Computed values

Calculations on CaMgGe2N4 (I-4) with r2SCAN yield a maximum eigenvalue of the hole effective-mass tensor of 2.88 m0, a vertical energy spacing from the valence band edge to the next band below of 0.27 eV, a smallest splitting between the lowest and next conduction bands near the conduction band minimum of 1.55 eV and a minimum splitting between the top two valence bands near the VBM of 0.18 eV.
Calculations on rutile tin dioxide (P4_2/mnm) with r2SCAN yield a maximum eigenvalue of the hole effective-mass tensor of 1.94 m0, a vertical energy spacing from the valence band edge to the next band below of 0.77 eV, a smallest splitting between the lowest and next conduction bands near the conduction band minimum of 4.90 eV and a minimum splitting between the top two valence bands near the VBM of 0.63 eV.
With r2SCAN, we obtain for lithium hydrogen selenide (Ama2) a maximum eigenvalue of the hole effective-mass tensor of 1.77 m0, a vertical energy spacing from the valence band edge to the next band below of 0.69 eV, a smallest splitting between the lowest and next conduction bands near the conduction band minimum of 0.27 eV and a minimum splitting between the top two valence bands near the VBM of 0.59 eV.
With r2SCAN, we obtain for Po2TeO6 (P-3m1) a maximum eigenvalue of the hole effective-mass tensor of 1.71 m0, a minimum same-k energy spacing between the topmost valence band and the next near the valence band maximum of 1.25 eV and a smallest splitting between the lowest and next conduction bands near the conduction band minimum of 1.47 eV.
Calculations on Si7AsH7 (Pm) with r²SCAN+rVV10 (remark: or more) yield a maximum eigenvalue of the hole effective-mass tensor of 50 m0.
Calculations on CuZrTaS5 (Cmc2_1) with r²SCAN+rVV10 yield a maximum eigenvalue of the hole effective-mass tensor of 4.86 m0, a vertical energy spacing from the valence band edge to the next band below of 0.26 eV, a smallest splitting between the lowest and next conduction bands near the conduction band minimum of 0.00 eV, a minimum splitting between the top two valence bands near the VBM of 0.17 eV, a lightest in-plane hole effective mass of 0.20 m0 and an in-plane hole effective mass anisotropy (max/min) of 4.2.